Relaxed structures from a DFT study of C on Si's site at the C core of the basal 90° Shockley partial in SiC (P63mc)

They can include metastable forms and reference structures, such as a clean host or a free molecule. Learned potentials proposed many of the starting structures, and made any amorphous part.

The defect in the dipole's cell (C449Si447, charge -2), relaxed in r2SCAN:
896
Lattice="19.5527 -20.1928 -1.5565 17.7566 20.1928 1.5522 0 0 12.3107" pbc="T T T"
C 10.699 -2.915 -0.211
C 8.899 -5.475 -0.055
Si 10.646 -4.79 -0.064
Si 8.921 -2.317 -0.146
C 17.577 -17.967 -0.009
Si 19.372 -17.345 -0.003
C 19.454 -15.451 -0.005
Si 15.939 -14.794 -0.008
Si 21.246 -14.829 -0.005
C 15.969 -12.903 -0.009
C 21.283 -12.924 -0.008
Si 14.205 -12.27 -0.009
Si 19.513 -12.289 -0.008
Si 24.855 -12.319 -0.015
C 14.203 -10.398 -0.011
C 19.519 -10.397 -0.01
C 24.866 -10.403 -0.011
Si 12.427 -9.78 -0.01
Si 17.741 -9.763 -0.01
Si 23.084 -9.76 -0.01
Si 28.434 -9.771 -0.014
C 12.409 -7.91 -0.016
C 17.719 -7.872 -0.012
C 23.076 -7.848 -0.009
C 28.442 -7.837 -0.007
Si 8.891 -7.324 -0.03
Si 14.162 -7.264 -0.017
Si 19.487 -7.241 -0.011
Si 24.858 -7.203 -0.008
Si 30.235 -7.213 -0.015
C 14.116 -5.389 -0.02
C 19.434 -5.352 -0.012
C 24.829 -5.289 -0.004
C 30.261 -5.293 -0.019
Si 5.417 -4.804 -0.008
Si 15.857 -4.74 -0.018
Si 21.198 -4.708 -0.012
Si 32.082 -4.694 -0.009
Si 26.618 -4.623 0.031
C 5.497 -2.924 0.002
C 15.735 -2.856 -0.028
C 21.085 -2.813 -0.015
C 32.163 -2.787 -0.013
Si 3.799 -2.233 0.026
Si 13.923 -2.238 -0.035
Si 19.26 -2.199 -0.013
Si 24.642 -2.118 0.01
Si 30.375 -2.111 -0.027
C 13.774 -0.366 0.011
C 19.063 -0.314 -0.01
C 36.008 -0.306 0
C 26.565 -2.687 0.091
C 4.049 -0.349 0.084
Si 5.986 0.215 0.14
Si 27.171 0.537 0.37
Si 9.309 0.2 1.294
C 8.091 -3.061 1.41
Si 25.081 0.533 1.401
C 20.229 -17.982 1.54
C 22.119 -15.469 1.536
C 16.805 -15.432 1.531
Si 23.924 -14.86 1.529
Si 18.585 -14.809 1.531
C 13.326 -12.88 1.53
C 18.621 -12.912 1.53
C 23.954 -12.944 1.527
Si 16.855 -12.279 1.529
Si 22.18 -12.3 1.529
C 11.548 -10.406 1.528
C 16.857 -10.396 1.527
C 22.19 -10.397 1.529
C 27.54 -10.415 1.525
Si 9.773 -9.796 1.526
Si 15.081 -9.767 1.526
Si 20.408 -9.763 1.529
Si 25.761 -9.762 1.527
C 9.764 -7.933 1.516
C 15.058 -7.886 1.522
C 20.39 -7.863 1.528
C 25.762 -7.836 1.53
Si 11.52 -7.29 1.516
Si 16.818 -7.25 1.525
Si 22.166 -7.228 1.529
Si 27.549 -7.194 1.536
C 6.257 -5.462 1.529
C 11.492 -5.423 1.506
C 16.765 -5.367 1.523
C 22.118 -5.333 1.529
C 27.557 -5.272 1.547
Si 8.036 -4.88 1.481
Si 13.229 -4.763 1.519
Si 18.518 -4.724 1.524
Si 23.891 -4.679 1.532
Si 29.385 -4.661 1.534
C 13.151 -2.883 1.527
C 18.399 -2.833 1.521
C 23.776 -2.784 1.533
C 29.454 -2.762 1.535
Si 6.398 -2.362 1.548
Si 11.373 -2.277 1.46
Si 16.583 -2.215 1.519
Si 21.936 -2.177 1.528
Si 33.118 -2.176 1.531
C 16.393 -0.332 1.542
C 21.698 -0.294 1.525
C 33.358 -0.283 1.504
Si 19.897 0.326 1.531
Si 35.162 0.334 1.529
Si 29.926 0.393 1.526
C 8.957 2.105 1.467
C 14.379 2.17 1.535
C 19.73 2.219 1.535
C 24.914 2.385 1.55
Si 10.746 2.718 1.504
Si 16.146 2.811 1.534
Si 21.47 2.863 1.536
Si 31.858 2.894 1.546
C 10.692 4.64 1.525
C 5.25 4.688 1.545
C 16.068 4.705 1.537
C 21.399 4.748 1.543
C 31.92 4.78 1.546
Si 7.061 5.293 1.516
Si 12.467 5.296 1.532
Si 17.835 5.349 1.539
C 7.078 7.223 1.531
C 12.445 7.215 1.538
C 17.799 7.246 1.542
C 23.121 7.283 1.549
C 28.427 7.324 1.545
Si 10.655 7.839 1.536
Si 16.011 7.86 1.541
Si 21.343 7.887 1.545
C 10.658 9.764 1.543
C 16.007 9.758 1.544
C 21.331 9.764 1.545
C 26.645 9.779 1.543
Si 14.229 10.394 1.544
Si 19.56 10.395 1.546
Si 24.872 10.393 1.544
C 14.252 12.303 1.549
C 19.574 12.285 1.549
C 24.873 12.26 1.542
Si 16.042 12.925 1.55
Si 21.352 12.902 1.548
C 2.89 -2.874 1.555
Si 27.661 -2.096 1.608
C 11.121 -0.416 1.563
C 1.34 -0.32 1.56
Si 3.158 0.295 1.576
Si 14.553 0.274 1.553
C 3.353 2.189 1.562
C 30.083 2.288 1.56
Si 5.19 2.778 1.556
Si 26.664 2.992 1.602
C 26.667 4.847 1.575
Si 23.148 5.404 1.551
Si 28.427 5.461 1.55
Si 26.652 7.921 1.551
C 16.096 14.82 1.554
C 21.393 14.78 1.552
Si 17.895 15.447 1.556
C 18.004 17.343 1.564
Si 16.259 17.991 1.558
C 28.155 -0.241 1.738
C 6.726 -0.535 1.823
C 8.258 -0.535 2.602
Si 8.807 -2.355 2.941
C 8.881 -5.489 3.041
Si 10.613 -4.817 3.044
C 10.575 -2.934 3.031
Si 24.683 -2.122 3.042
C 30.818 -0.251 3.016
C 24.416 -0.239 2.998
Si 22.559 0.358 3.043
Si 7.945 2.713 2.997
C 7.953 4.64 3.042
C 17.571 -17.965 3.07
Si 19.366 -17.343 3.074
C 19.45 -15.449 3.072
Si 15.949 -14.78 3.07
Si 21.242 -14.826 3.072
C 15.975 -12.895 3.069
C 21.281 -12.922 3.069
Si 14.207 -12.27 3.07
Si 19.511 -12.289 3.069
Si 24.856 -12.318 3.063
C 14.203 -10.397 3.067
C 19.518 -10.396 3.068
C 24.867 -10.403 3.066
Si 12.428 -9.78 3.063
Si 17.739 -9.764 3.067
Si 23.084 -9.76 3.068
Si 28.433 -9.769 3.067
C 12.41 -7.91 3.054
C 17.716 -7.872 3.065
C 23.076 -7.848 3.068
C 28.442 -7.836 3.075
Si 8.884 -7.337 3.057
Si 14.166 -7.271 3.059
Si 19.485 -7.241 3.066
Si 24.858 -7.204 3.069
Si 30.235 -7.213 3.077
C 14.125 -5.398 3.056
C 19.431 -5.352 3.065
C 24.832 -5.293 3.068
C 30.262 -5.294 3.086
Si 5.416 -4.817 3.079
Si 15.864 -4.74 3.062
Si 21.195 -4.71 3.066
Si 32.088 -4.702 3.077
Si 26.622 -4.625 3.076
C 5.502 -2.946 3.096
C 15.762 -2.851 3.065
C 21.077 -2.818 3.064
C 32.182 -2.806 3.082
C 26.573 -2.692 3.079
Si 3.794 -2.25 3.095
Si 13.963 -2.242 3.066
Si 19.254 -2.2 3.062
Si 30.413 -2.115 3.072
C 3.962 -0.353 3.128
C 13.701 -0.365 3.12
C 19.052 -0.317 3.061
C 35.996 -0.305 3.08
Si 11.811 0.208 3.145
Si 0.504 0.317 3.1
Si 17.247 0.306 3.067
Si 32.562 0.359 3.055
C 6.065 2.125 3.09
C 11.665 2.112 3.079
C 17.074 2.201 3.069
C 22.359 2.245 3.077
C 32.709 2.254 3.079
C 27.528 2.377 3.149
Si 2.49 2.823 3.101
Si 13.451 2.769 3.077
Si 18.825 2.839 3.07
Si 24.073 2.929 3.099
Si 34.485 2.87 3.08
Si 29.277 3 3.095
C 13.379 4.674 3.075
C 18.744 4.728 3.077
C 24.033 4.801 3.1
C 29.301 4.852 3.085
Si 9.762 5.26 3.062
Si 15.155 5.325 3.077
Si 20.501 5.372 3.08
Si 25.784 5.447 3.108
Si 31.071 5.439 3.084
C 9.76 7.198 3.074
C 15.123 7.233 3.081
C 20.465 7.26 3.083
C 25.772 7.312 3.093
Si 13.332 7.849 3.079
Si 7.98 7.851 3.073
Si 18.684 7.875 3.081
Si 23.996 7.907 3.087
Si 29.31 7.925 3.085
C 13.332 9.76 3.083
C 18.674 9.762 3.084
C 23.986 9.772 3.083
Si 11.553 10.409 3.082
Si 16.899 10.394 3.083
Si 22.213 10.392 3.084
C 11.569 12.337 3.087
C 16.92 12.293 3.087
C 22.218 12.268 3.086
Si 13.367 12.945 3.086
Si 18.702 12.916 3.089
Si 23.993 12.872 3.081
C 13.412 14.847 3.088
C 18.755 14.804 3.094
Si 20.544 15.428 3.094
Si 15.224 15.463 3.092
C 15.328 17.362 3.094
Si 18.916 17.977 3.104
Si 5.761 0.23 3.186
Si 27.877 0.564 3.444
Si 8.322 0.201 4.358
C 8.066 -3.012 4.537
Si 29.969 0.54 4.474
C 8.793 2.076 4.531
C 20.224 -17.98 4.613
Si 22.036 -17.362 4.619
C 22.116 -15.465 4.61
C 16.803 -15.434 4.61
Si 23.92 -14.854 4.605
Si 18.584 -14.811 4.612
C 13.323 -12.887 4.609
C 18.621 -12.913 4.609
C 23.952 -12.94 4.602
Si 16.856 -12.278 4.609
Si 22.179 -12.299 4.607
C 11.551 -10.405 4.605
C 16.857 -10.395 4.607
C 22.19 -10.396 4.607
C 27.539 -10.416 4.603
Si 9.774 -9.803 4.604
Si 15.081 -9.767 4.605
Si 20.408 -9.762 4.606
Si 25.761 -9.761 4.606
C 9.766 -7.945 4.594
C 15.057 -7.886 4.602
C 20.391 -7.861 4.605
C 25.761 -7.834 4.609
Si 11.525 -7.31 4.592
Si 16.818 -7.251 4.603
Si 22.168 -7.225 4.606
Si 27.544 -7.185 4.614
C 6.26 -5.465 4.612
C 11.504 -5.451 4.582
C 16.768 -5.369 4.602
C 22.124 -5.327 4.605
C 27.535 -5.248 4.626
Si 8.026 -4.866 4.576
Si 13.242 -4.788 4.598
Si 18.521 -4.726 4.604
Si 23.902 -4.672 4.605
Si 29.339 -4.61 4.611
C 2.896 -2.869 4.637
C 13.18 -2.914 4.602
C 18.41 -2.835 4.604
C 23.809 -2.769 4.596
C 29.337 -2.634 4.607
Si 11.409 -2.362 4.62
Si 6.384 -2.299 4.637
Si 16.606 -2.216 4.603
Si 21.947 -2.175 4.597
Si 33.128 -2.177 4.612
C 1.351 -0.32 4.65
C 16.417 -0.332 4.606
C 21.702 -0.295 4.572
C 33.356 -0.284 4.609
Si 14.6 0.284 4.614
Si 19.9 0.325 4.589
Si 35.156 0.335 4.621
Si 25.121 0.385 4.598
C 3.363 2.186 4.647
C 14.405 2.178 4.608
C 19.726 2.218 4.607
C 24.96 2.284 4.631
C 30.141 2.39 4.623
Si 10.685 2.667 4.598
Si 5.204 2.774 4.644
Si 16.164 2.818 4.609
Si 21.465 2.864 4.612
Si 31.892 2.937 4.62
C 10.657 4.61 4.609
C 5.255 4.684 4.627
C 16.076 4.711 4.614
C 21.397 4.75 4.619
C 31.94 4.809 4.621
Si 7.066 5.286 4.599
Si 12.452 5.283 4.612
Si 17.841 5.352 4.616
Si 23.142 5.417 4.627
Si 28.427 5.45 4.633
C 7.08 7.218 4.611
C 12.437 7.208 4.616
C 17.802 7.249 4.62
C 23.117 7.29 4.626
C 28.427 7.318 4.626
Si 10.653 7.842 4.615
Si 16.014 7.864 4.619
Si 21.341 7.89 4.623
Si 26.653 7.919 4.629
C 10.658 9.765 4.62
C 16.008 9.761 4.622
C 21.329 9.765 4.623
C 26.646 9.777 4.62
Si 14.23 10.397 4.622
Si 19.559 10.395 4.624
Si 24.87 10.388 4.622
C 14.252 12.306 4.625
C 19.572 12.283 4.627
C 24.868 12.253 4.62
Si 16.042 12.926 4.626
Si 21.35 12.898 4.626
C 16.096 14.821 4.63
C 21.391 14.775 4.632
Si 17.895 15.449 4.633
C 18.004 17.346 4.641
Si 16.255 17.992 4.636
Si 27.381 -2.067 4.674
C 6.57 -0.405 4.742
Si 3.176 0.293 4.681
Si 26.67 2.973 4.676
C 26.664 4.834 4.65
C 11.019 -0.535 4.816
C 26.896 -0.235 4.799
C 9.48 -0.556 5.556
Si 8.985 -2.382 6.009
C 17.576 -17.966 6.146
Si 15.939 -14.794 6.148
C 15.969 -12.903 6.147
C 21.282 -12.923 6.147
Si 14.206 -12.269 6.146
Si 19.512 -12.289 6.147
Si 24.854 -12.318 6.142
C 14.203 -10.397 6.145
C 19.519 -10.396 6.145
C 24.865 -10.403 6.144
Si 12.427 -9.78 6.145
Si 17.74 -9.763 6.145
Si 23.084 -9.76 6.145
Si 28.434 -9.77 6.142
C 12.408 -7.908 6.141
C 17.717 -7.871 6.143
C 23.075 -7.848 6.146
C 28.442 -7.837 6.148
Si 8.885 -7.346 6.132
Si 14.167 -7.273 6.143
Si 19.486 -7.24 6.144
Si 24.857 -7.203 6.148
Si 30.235 -7.213 6.14
C 8.893 -5.503 6.111
C 14.128 -5.401 6.142
C 19.434 -5.352 6.144
C 30.26 -5.293 6.137
Si 10.646 -4.878 6.146
Si 15.869 -4.744 6.144
Si 21.198 -4.708 6.143
Si 32.082 -4.694 6.147
C 15.775 -2.857 6.145
C 21.086 -2.814 6.14
C 32.162 -2.787 6.142
Si 13.987 -2.249 6.146
Si 19.262 -2.2 6.142
Si 30.375 -2.111 6.129
C 19.075 -0.315 6.137
C 24.237 -0.263 6.101
C 30.64 -0.218 6.081
Si 17.264 0.307 6.142
Si 22.492 0.348 6.124
Si 32.495 0.37 6.127
C 11.699 2.114 6.133
C 17.079 2.202 6.148
C 22.349 2.244 6.148
Si 7.96 2.71 6.115
Si 13.471 2.784 6.142
C 7.959 4.639 6.138
C 13.386 4.683 6.149
Si 9.763 5.265 6.149
Si 19.37 -17.345 6.153
C 19.453 -15.45 6.15
Si 21.245 -14.828 6.151
C 24.829 -5.289 6.151
Si 5.418 -4.809 6.151
Si 26.618 -4.622 6.187
C 10.664 -3.054 6.171
C 5.505 -2.928 6.168
C 26.564 -2.687 6.246
Si 3.801 -2.24 6.185
Si 24.641 -2.118 6.165
C 13.806 -0.365 6.153
C 4.04 -0.348 6.243
C 36.002 -0.306 6.153
Si 12.002 0.216 6.197
Si 0.491 0.32 6.172
C 6.096 2.139 6.203
C 32.697 2.256 6.158
C 27.516 2.353 6.227
Si 18.829 2.838 6.15
Si 24.067 2.933 6.153
Si 29.269 2.948 6.177
Si 34.481 2.867 6.162
C 18.746 4.727 6.155
C 24.03 4.802 6.159
C 29.294 4.821 6.171
Si 15.161 5.331 6.152
Si 20.503 5.371 6.159
Si 25.784 5.445 6.182
Si 31.064 5.428 6.162
C 9.76 7.201 6.154
C 15.126 7.235 6.156
C 20.466 7.26 6.162
C 25.772 7.311 6.17
Si 13.334 7.849 6.155
Si 7.979 7.852 6.152
Si 18.685 7.875 6.16
Si 23.996 7.905 6.166
Si 29.312 7.927 6.162
C 13.334 9.759 6.159
C 18.674 9.762 6.162
C 23.985 9.769 6.162
Si 11.555 10.405 6.16
Si 16.899 10.394 6.162
Si 22.213 10.391 6.163
C 11.574 12.326 6.165
C 16.92 12.294 6.166
C 22.219 12.268 6.165
Si 13.37 12.942 6.166
Si 18.703 12.917 6.167
Si 23.995 12.868 6.162
C 13.417 14.843 6.17
C 18.755 14.806 6.171
Si 20.546 15.429 6.174
Si 15.226 15.462 6.17
C 15.332 17.36 6.174
Si 18.918 17.977 6.185
Si 5.928 0.239 6.32
Si 27.171 0.536 6.526
Si 9.435 0.19 7.41
Si 8.047 -4.862 7.639
C 8.12 -3.016 7.578
Si 25.08 0.533 7.557
C 8.977 2.086 7.589
C 20.228 -17.982 7.695
C 22.118 -15.469 7.692
C 16.805 -15.433 7.686
Si 23.923 -14.86 7.688
Si 18.585 -14.81 7.687
C 13.326 -12.88 7.686
C 18.622 -12.913 7.686
C 23.953 -12.943 7.683
Si 16.856 -12.279 7.685
Si 22.18 -12.3 7.686
C 11.55 -10.407 7.685
C 16.858 -10.396 7.683
C 22.19 -10.397 7.685
C 27.54 -10.415 7.681
Si 9.774 -9.799 7.686
Si 15.082 -9.769 7.685
Si 20.408 -9.763 7.684
Si 25.761 -9.762 7.683
C 9.766 -7.937 7.677
C 15.059 -7.887 7.683
C 20.39 -7.863 7.684
C 25.762 -7.836 7.686
Si 11.527 -7.306 7.69
Si 16.819 -7.252 7.683
Si 22.166 -7.228 7.684
Si 27.549 -7.194 7.691
C 6.267 -5.453 7.686
C 11.507 -5.448 7.698
C 16.769 -5.369 7.684
C 22.118 -5.333 7.684
C 27.557 -5.272 7.703
Si 13.24 -4.773 7.683
Si 18.521 -4.726 7.684
Si 23.891 -4.679 7.688
Si 29.385 -4.661 7.69
C 2.882 -2.876 7.706
C 13.179 -2.893 7.683
C 18.409 -2.835 7.685
C 23.776 -2.784 7.689
C 29.454 -2.762 7.69
Si 6.405 -2.353 7.716
Si 11.413 -2.3 7.726
Si 16.6 -2.216 7.691
Si 21.937 -2.177 7.684
Si 33.117 -2.176 7.686
C 11.202 -0.428 7.713
C 1.325 -0.319 7.709
C 16.438 -0.332 7.68
C 21.699 -0.295 7.68
C 33.357 -0.283 7.659
Si 3.132 0.3 7.728
Si 14.627 0.282 7.692
Si 19.898 0.325 7.686
Si 35.159 0.334 7.684
Si 29.926 0.393 7.681
C 3.345 2.194 7.713
C 14.4 2.177 7.684
C 19.73 2.218 7.69
C 30.083 2.288 7.715
C 24.913 2.385 7.705
Si 10.768 2.726 7.679
Si 5.181 2.794 7.713
Si 16.16 2.818 7.688
Si 21.471 2.863 7.691
Si 31.858 2.894 7.702
C 10.694 4.643 7.687
C 5.246 4.698 7.699
C 16.075 4.711 7.691
C 21.399 4.748 7.699
C 26.667 4.847 7.73
C 31.921 4.78 7.701
Si 7.06 5.294 7.676
Si 12.471 5.3 7.692
Si 17.84 5.352 7.695
Si 23.149 5.404 7.707
Si 28.427 5.461 7.705
C 7.078 7.223 7.688
C 12.445 7.218 7.695
C 17.801 7.248 7.698
C 23.121 7.282 7.705
C 28.428 7.325 7.7
Si 10.655 7.841 7.694
Si 16.013 7.863 7.698
Si 21.344 7.887 7.702
Si 26.652 7.92 7.707
C 10.659 9.765 7.699
C 16.008 9.76 7.7
C 21.331 9.764 7.702
C 26.646 9.778 7.7
Si 14.229 10.394 7.7
Si 19.56 10.395 7.702
Si 24.869 10.387 7.701
C 14.252 12.303 7.704
C 19.574 12.284 7.705
C 24.868 12.25 7.699
Si 16.041 12.925 7.705
Si 21.352 12.9 7.705
C 16.095 14.819 7.709
C 21.394 14.779 7.709
Si 17.894 15.447 7.711
C 18.001 17.342 7.717
Si 16.256 17.991 7.712
Si 27.661 -2.096 7.763
Si 26.664 2.992 7.758
C 6.756 -0.519 7.932
C 28.156 -0.241 7.894
C 8.304 -0.519 8.685
Si 8.869 -2.318 9.142
C 17.572 -17.966 9.226
Si 19.368 -17.345 9.231
C 19.451 -15.45 9.228
Si 15.95 -14.781 9.226
Si 21.243 -14.828 9.229
C 15.976 -12.896 9.225
C 21.281 -12.923 9.225
Si 14.208 -12.272 9.226
Si 19.511 -12.289 9.225
Si 24.858 -12.322 9.219
C 14.206 -10.401 9.224
C 19.519 -10.397 9.224
C 24.867 -10.404 9.222
Si 12.431 -9.786 9.223
Si 17.74 -9.765 9.223
Si 23.085 -9.761 9.223
Si 28.434 -9.77 9.222
C 12.416 -7.921 9.22
C 17.718 -7.874 9.222
C 23.076 -7.849 9.223
C 28.442 -7.837 9.231
Si 8.89 -7.319 9.212
Si 14.166 -7.267 9.223
Si 19.486 -7.242 9.223
Si 24.858 -7.205 9.224
Si 30.235 -7.213 9.233
C 8.893 -5.461 9.196
C 14.124 -5.393 9.223
C 19.433 -5.354 9.223
C 24.832 -5.293 9.224
C 30.262 -5.294 9.241
Si 5.413 -4.811 9.231
Si 10.637 -4.784 9.24
Si 15.864 -4.741 9.225
Si 21.196 -4.71 9.223
Si 32.088 -4.702 9.233
Si 26.622 -4.625 9.231
C 5.488 -2.943 9.238
C 15.751 -2.857 9.236
C 21.08 -2.818 9.222
C 32.182 -2.806 9.237
C 26.573 -2.692 9.234
Si 3.784 -2.246 9.241
Si 13.946 -2.232 9.241
Si 19.259 -2.201 9.224
Si 24.683 -2.123 9.198
Si 30.413 -2.115 9.228
C 13.816 -0.358 9.211
C 19.056 -0.317 9.22
C 30.818 -0.251 9.172
C 35.994 -0.305 9.236
C 24.414 -0.239 9.154
Si 17.253 0.306 9.227
Si 22.556 0.358 9.2
Si 32.562 0.359 9.211
C 6.061 2.132 9.228
C 11.684 2.074 9.238
C 17.076 2.201 9.227
C 22.358 2.245 9.233
C 32.709 2.254 9.235
Si 7.949 2.687 9.15
Si 13.456 2.756 9.233
Si 18.826 2.839 9.227
Si 34.485 2.87 9.236
Si 29.277 2.999 9.25
C 7.956 4.626 9.191
C 13.382 4.667 9.229
C 18.744 4.728 9.233
C 29.301 4.852 9.24
Si 9.761 5.257 9.222
Si 15.156 5.323 9.233
Si 20.501 5.372 9.237
Si 31.071 5.439 9.24
C 9.759 7.197 9.23
C 15.123 7.231 9.235
C 20.466 7.261 9.239
C 25.772 7.312 9.249
Si 13.332 7.848 9.237
Si 7.98 7.85 9.229
Si 18.684 7.875 9.238
Si 23.996 7.907 9.244
Si 29.311 7.924 9.24
C 13.333 9.759 9.239
C 18.674 9.762 9.24
C 23.986 9.771 9.241
Si 11.553 10.409 9.238
Si 16.899 10.394 9.24
Si 22.215 10.393 9.241
C 11.569 12.337 9.242
C 16.919 12.293 9.243
C 22.221 12.271 9.243
Si 13.367 12.945 9.242
Si 18.702 12.916 9.244
Si 23.998 12.876 9.238
C 13.411 14.847 9.244
C 18.753 14.804 9.248
Si 20.542 15.427 9.249
Si 15.223 15.463 9.247
C 15.326 17.362 9.249
C 3.94 -0.351 9.257
Si 11.938 0.137 9.299
Si 5.737 0.242 9.291
Si 0.5 0.318 9.257
C 27.528 2.377 9.304
Si 2.489 2.823 9.258
Si 24.072 2.929 9.255
C 24.033 4.8 9.256
Si 25.784 5.446 9.264
Si 18.909 17.977 9.256
C 10.673 -2.876 9.368
Si 27.877 0.564 9.599
Si 8.322 0.18 10.561
Si 29.97 0.539 10.63
C 9.766 -7.94 10.748
C 11.505 -5.462 10.742
Si 8.023 -4.836 10.725
C 8.043 -2.989 10.673
C 12.998 -2.865 10.747
C 11.423 -2.306 10.74
C 11.342 -0.752 10.74
C 21.699 -0.295 10.731
C 8.798 2.062 10.685
Si 10.678 2.632 10.74
C 20.229 -17.981 10.769
C 22.119 -15.469 10.766
C 16.803 -15.435 10.765
Si 23.924 -14.861 10.761
Si 18.585 -14.811 10.767
C 13.323 -12.887 10.764
C 18.621 -12.914 10.765
C 23.953 -12.944 10.758
Si 16.856 -12.279 10.765
Si 22.18 -12.301 10.762
C 11.55 -10.406 10.762
C 16.858 -10.396 10.763
C 22.191 -10.398 10.762
C 27.54 -10.417 10.758
Si 9.773 -9.799 10.759
Si 15.081 -9.767 10.762
Si 20.409 -9.763 10.762
Si 25.762 -9.762 10.761
C 15.059 -7.885 10.76
C 20.392 -7.862 10.761
C 25.761 -7.835 10.764
Si 11.525 -7.31 10.751
Si 16.819 -7.252 10.761
Si 22.169 -7.226 10.762
Si 27.545 -7.185 10.77
C 6.26 -5.456 10.763
C 16.768 -5.371 10.76
C 22.125 -5.328 10.762
C 27.535 -5.249 10.782
Si 13.21 -4.752 10.752
Si 18.519 -4.726 10.761
Si 23.902 -4.672 10.761
Si 29.339 -4.61 10.766
C 2.892 -2.867 10.788
C 18.407 -2.835 10.761
C 23.81 -2.769 10.752
C 29.337 -2.634 10.762
Si 6.366 -2.278 10.77
Si 16.598 -2.215 10.763
Si 21.948 -2.175 10.754
Si 33.128 -2.177 10.768
Si 27.381 -2.067 10.829
C 6.497 -0.398 10.802
C 1.353 -0.32 10.802
C 16.42 -0.333 10.768
C 33.358 -0.284 10.766
Si 3.185 0.288 10.833
Si 14.595 0.27 10.771
Si 19.895 0.325 10.75
Si 35.158 0.335 10.778
Si 25.121 0.385 10.753
C 3.367 2.183 10.798
C 14.404 2.168 10.766
C 19.724 2.218 10.766
C 24.96 2.284 10.787
C 30.141 2.39 10.779
Si 5.211 2.763 10.799
Si 16.158 2.813 10.767
Si 21.463 2.863 10.769
Si 31.892 2.937 10.776
Si 26.67 2.973 10.831
C 10.656 4.596 10.759
C 5.257 4.678 10.782
C 16.074 4.706 10.77
C 21.396 4.749 10.775
C 26.664 4.834 10.806
C 31.94 4.809 10.777
Si 7.069 5.275 10.754
Si 12.448 5.271 10.765
Si 17.839 5.35 10.772
Si 23.142 5.417 10.783
Si 28.427 5.45 10.789
C 7.081 7.213 10.764
C 12.436 7.202 10.771
C 17.801 7.247 10.776
C 23.117 7.291 10.782
C 28.427 7.318 10.781
Si 10.653 7.839 10.77
Si 16.012 7.86 10.775
Si 21.341 7.891 10.779
Si 26.653 7.919 10.785
C 10.658 9.764 10.775
C 16.008 9.759 10.778
C 21.33 9.767 10.779
C 26.645 9.777 10.776
Si 14.23 10.396 10.777
Si 19.559 10.395 10.779
Si 24.873 10.393 10.778
C 14.251 12.306 10.78
C 19.573 12.284 10.782
C 24.874 12.262 10.776
Si 16.042 12.926 10.782
Si 21.35 12.9 10.782
C 16.095 14.821 10.785
C 21.389 14.777 10.785
Si 17.894 15.449 10.788
C 18.002 17.346 10.795
Si 16.253 17.992 10.791
C 26.896 -0.235 10.954
C 8.849 -0.539 12.082
C 30.64 -0.218 12.237
Si 11.9 0.129 12.248
C 24.237 -0.263 12.257
Si 0.501 0.318 12.329
Si 17.242 0.306 12.31
Si 22.492 0.348 12.28
Si 32.496 0.37 12.283
C 11.666 2.067 12.262
C 17.072 2.2 12.309
C 22.349 2.244 12.303
C 32.697 2.255 12.314
Si 7.961 2.69 12.273
Si 2.491 2.825 12.331
Si 13.442 2.75 12.29
Si 18.824 2.836 12.308
Si 24.067 2.933 12.308
Si 29.269 2.948 12.333
Si 34.481 2.866 12.318
C 7.96 4.632 12.292
C 13.376 4.663 12.304
C 18.743 4.726 12.311
C 24.03 4.802 12.314
C 29.294 4.821 12.326
Si 9.763 5.258 12.296
Si 15.152 5.319 12.306
Si 20.501 5.37 12.314
Si 25.784 5.445 12.338
Si 31.064 5.428 12.318
C 9.76 7.198 12.307
C 15.122 7.228 12.311
C 20.465 7.26 12.317
C 25.771 7.311 12.325
Si 7.98 7.849 12.305
Si 13.332 7.845 12.309
Si 18.683 7.874 12.315
Si 23.996 7.907 12.321
Si 29.311 7.926 12.318
C 13.334 9.756 12.314
C 18.673 9.761 12.317
C 23.987 9.773 12.317
Si 11.555 10.404 12.315
Si 16.899 10.394 12.317
Si 22.214 10.393 12.318
C 11.575 12.326 12.32
C 16.919 12.293 12.32
C 22.221 12.271 12.319
Si 13.37 12.942 12.322
Si 18.702 12.917 12.321
Si 23.997 12.878 12.316
C 13.417 14.843 12.326
C 18.755 14.806 12.326
Si 20.545 15.432 12.328
Si 15.226 15.462 12.326
C 15.333 17.36 12.33
Si 18.917 17.978 12.339
C 6.107 2.126 12.356
C 27.516 2.353 12.383
